With r2SCAN on HSE06 geometries, we obtain for the S–Ge complex (S<sub>O</sub>–Ge<sub>Si</sub>) in α-quartz SiO<sub>2</sub> (charge -1, spin 1/2, about C1 symmetry, nucleus: S with 1 Si at 2.03 Å and 1 Ge at 2.39 Å, part of the defect, 2.39 Å from the atom with the most spin) (remark: a lower, rearranged state exists; the isotropic part lacks core polarization) an isotropic component of the sulfur-33 hyperfine interaction of 60.0 MHz and a b(³³S) [A∥ = a + 2b] of 32.2 MHz.